Simulation summary

r2SCAN+rVV10 gives the reaction O-H* + TaCl5 → O-TaCl4* + HCl at a full inhibitor layer of (dimethylamino)trimethylsilane (bound by SiMe3(NMe2) + H* → SiC3H9* + C2H7N; 0.7 per nm²) on methyl-functionalized amorphous SiO2 (model of SiOCH) with 2.8 Si-CH3/nm² and 1.4 OH/nm² (1.45 nm² cell) (remark: one patch of a glass that a learned potential made; the slab may have a lower form) a Bader charge of the reacting O atom at the transition state of -1.43 e, a Bader charge of the reacting H atom at the transition state of 0.48 e, a Bader charge of the reacting Ta atom at the transition state of 2.66 e and a Bader charge of the reacting Cl atom at the transition state of -0.47 e.